Calculated properties

formula & space group & system & method & result \\
\hline
rhombohedral AlMg$_2$NbO$_6$ & R3, rhombohedral & gap: HSE06, wavelength: 589, thickness: 500 & an independent-particle absorption spectrum (r2SCAN, shifted to HSE06's gap) & computed height of the onset of absorption above the band gap 0.02 eV; refractive index at 589 nm 1.96; birefringence at 589 nm 0.091 \\
tetragonal AgF$_6$Mg$_2$ & P4$_2$/mnm, tetragonal & - & DFT (r2SCAN) & density 4.15 g/cm³; energy above competing phases 52 meV/atom; cohesive energy 4.23 eV/atom \\
TiW3Si2 & P4mm & - & DFT (r2SCAN) & volume 14.7 Å³ per atom \\
YGe3N5 & Pna21 & - & DFT (r2SCAN) & density 5.55 g/cm³; energy above competing phases 52 meV/atom; cohesive energy 4.92 eV/atom \\
Ba3BiSnO4 & P4/nmm & - & DFT (r2SCAN) & density 6.50 g/cm³; energy above competing phases 236 meV/atom; cohesive energy 4.61 eV/atom; states at Fermi level 0.31 per eV per atom \\
Ba9Nb5Mo7O36 & C2 & - & DFT-PBEsol & density 6.43 g/cm³; states at Fermi level 0.28 per eV per atom \\
monoclinic F$_5$MnV & C2/c, monoclinic & - & r2SCAN+U & energy of formation -3.06 eV per atom \\
monoclinic CdGeNa$_2$S$_4$ & Pc, monoclinic & - & r2SCAN+rVV10 & net moment 0.00 μB per atom \\
Cs9Au7Sn2 & P-42m & - & DFT (r2SCAN) & energy of formation -0.29 eV per atom \\
orthorhombic Ag$_2$Cs$_4$S$_8$TaV & F222, orthorhombic & - & hybrid DFT (HSE06) & net moment 0.00 μB per atom \\
monoclinic O$_7$Ru$_2$V & P2/c, monoclinic & - & r2SCAN+rVV10 & largest atomic moment 0.90 μB; magnetisation 0.00 T \\
tetragonal N$_8$Sr$_4$Ti$_3$V & P4mm, tetragonal & u: 4.9, double counting: fixed, bands: pbesol, kelvin: 600 & PBEsol+DMFT at 600 K with U = 4.9 eV and a fixed double counting & magnetic ions' share of the states at the poorer edge of the gap by DMFT, taken as 0 if there is no gap or a wide band sets it 0.00 % \\
TlAgS2 & I-4m2 & (213) surface & DFT (r2SCAN) & surface energy 0.21 J/m² \\
tetragonal Hf$_2$Sb & I4/mmm, tetragonal & - & DFT (r2SCAN) & volume 21.8 Å³ per atom \\
monoclinic S$_4$SnZr & P2/c, monoclinic & - & r2SCAN+rVV10 & computed band gap 0.86 eV \\
TiTa3C & P4/nmm & - & DFT (r2SCAN) & density 13.14 g/cm³; energy above competing phases 105 meV/atom; cohesive energy 7.57 eV/atom; states at Fermi level 0.84 per eV per atom \\